First-principles data

1. bare (101) surface of anatase TiO₂, N atom (bonded to 3 Si) of intact adsorbed trisilylamine, adsorbed at an areal density of 0.86/nm²: HSE06 ΔSCF on r²SCAN+rVV10 geometries (remark: not checked against measurements; at best metastable, as a reacted form is lower) N 1s BE shift from N with 3 bonded Si neighbors in SiH₃(NSi₂H₆) vapor -0.26 eV
2. N-substituted o-ZrO₂ (Pca2₁, polar) with N on 3.12% of anion sites and compensating vacancies on 1.56% of O sites, (001) thin film, ε_biaxial = -2%, Zr₃₂O₆₁N₂ supercell, coherent switching by interchange of the polar and spacer layers: DFT (LDA) (remark: not checked against measurements) energy barrier for polarization reversal 52.4 meV per formula unit, energy offset of the reversed-polarization state from the starting state, without dopant migration 41.6 meV per formula unit, spontaneous polarisation along c, taken as half the switched charge 57.9 μC/cm2
3. decomposition of adsorbed Al(CH₃)₂Cl to adsorbed Al(CH₃)Cl and CH₃ over Al/Ir-terminated IrAl(110) with 15.6 preadsorbed iridium atoms per square nanometer, surface cell area 1.02 nm²: harmonic transition-state theory on RPBE//rev-vdW-DF2 (remark: may be too fast, as any rise to the separated fragments isn't counted; further bonds break past the saddle) log10 of the reaction probability per gas-surface collision at 300 °C 0.0
4. orthorhombic MgZnO₂ (Pmc2₁), Pd_Zn, atomically ordered alloy: DFT-HSE06 highest stable charge q 2 e, lowest thermodynamically stable charge state -1 e
5. aqueous silicon oxynitride etch step in which water breaks the Si-O bond of the model cluster Si(NH₂)(OH)₂-OSiH₃ with the help of NH₃, associative attack at 1 molar etchant, with 3 more water molecules included explicitly: PBE0-D3(BJ)/SMD//B3LYP-D4 (remark: this method missed its lab check; probably overstates the barrier, as another protonated group would leave first) ΔG‡ at 25 °C (maximum rise in G from the reactants or any prior on- or off-path minimum) 55.7 kJ mol⁻¹, log10 of the Eyring rate constant per bond (s⁻¹) at 25 °C and 1 M etchant 3.0
6. GaP (gallium phosphide), Hᵢ-Mg_Ga pair, charge -1, spin 1/2, about Cs symmetry, nucleus: P with 1 H at 1.55 Å, 3 Ga at 2.34 to 2.49 Å and 1 Mg at 2.49 Å, 2.49 Å from the atom with the most spin: DFT-HSE06 (remark: this charge is never the stable one; the isotropic part lacks core polarization) weakest principal phosphorus-31 hyperfine coupling 449 MHz, middle principal phosphorus-31 HFC value by magnitude 508 MHz, strongest principal phosphorus-31 hyperfine coupling 561 MHz
7. WF₂(OH)₃(H₂O)⁻ (aq), triplet state, octahedral geometry: B3LYP-D4/C-PCM with no outer waters O-H bond distance (most positive H) 0.972 angstrom, ZPE correction 175.4 kJ mol⁻¹, ligancy of W 6
8. SiH3SiHSiH3 adsorbed on Si-terminated MnP-type RhSi(011) (axes b < a < c) precovered with 4.4 CH2CHCH2 per nm², 1.58 nm² cell: rev-vdW-DF2 (remark: the layer rearranges into a higher form than its reference, and a lower one may exist; a pose with a barely broken bond is lower; an adsorbed state may be short-lived) shortest Si–Rh bond length between adsorbate and surface 2.40 angstrom, minimum Si-Si bond length between adsorbate and surface 2.71 angstrom, shortest H–Rh bond length between adsorbate and surface 1.66 angstrom, max. Si-H bond length (adsorbate) 1.86 angstrom, maximum Si-Si bond length within the adsorbate 2.39 angstrom
9. pristine Al(111), ordered monolayer of the carboxylic acid C8H8O2 (R-COOH → RCOO* + ½ H2, R = benzyl), packing density 3.63 molecules/nm², 1 per supercell: rev-vdW-DF2 (remark: this kind of calculation missed its lab check; such changes were mostly too negative; a thicker slab binds a little more weakly) work function shift relative to the uncoated surface -1.29 eV
10. the gas-phase ligand exchange WOF4 + SiH3N(CH3)2 → WO(N(CH3)2)F3 + SiH3F: transition-state theory with Eckart tunneling on PBE0-D3(BJ)//ωB97X-D3(BJ) (ωB97X-V for some structures) (remark: not checked against measurements; overstated, as the saddle lies below the reactants) log10 of the high-pressure-limit rate constant (cm³ molecule⁻¹ s⁻¹) at 100 °C -14.0, log10 of the high-pressure-limit rate constant (cm³ molecule⁻¹ s⁻¹) at 200 °C -14.4, log10 of the high-pressure-limit rate constant (cm³ molecule⁻¹ s⁻¹) at 300 °C -14.6, log10 of the high-pressure-limit rate constant (cm³ molecule⁻¹ s⁻¹) at 400 °C -14.7
11. zircon-type ZrSiO₄, N_O, charge +2, spin 1/2, about C1 symmetry, nucleus: N with 1 O at 1.40 Å, 1 Si at 1.83 Å and 1 Zr at 2.21 Å, part of the defect and with the most spin: DFT-HSE06 (remark: a lower, rearranged state exists) ¹⁴N principal hyperfine coupling constant (smallest in magnitude) -2.65 MHz, ¹⁴N A-tensor eigenvalue of intermediate magnitude -4.22 MHz, ¹⁴N hyperfine A-tensor eigenvalue with the largest absolute value 123 MHz, core polarisation term of the ¹⁴N isotropic HFCC -42.3 MHz
12. InF₃(011̄2), ligand transfer F* + SiCl(CH3)3 → Cl* + SiF(CH3)3, which hands Cl to a top In atom (originally bonded to 6 F), 1.17 nm² surface cell: r²SCAN+rVV10 (remark: this method missed its lab check on barriers) forward activation barrier starting from the adsorbed reactant 0.29 eV, relative energy of the transition state, with the separated reactants as zero -0.20 eV, barrier for the reverse step, starting from the adsorbed products 1.09 eV